Calculated properties

At the DFT (LDA) level, C10H5ClO3 (P-1) shows a calculated minimum direct energy gap of 2.109 eV.